Calculated properties

Task: estimate the r²SCAN result for B₄YZr (space group No. 191).
Answer: elastic constant (C11) 482 GPa, elastic constant (C12) 44.1 GPa, elastic constant (C13) 91.0 GPa, elastic constant (C33) 401 GPa and elastic constant (C44) 208 GPa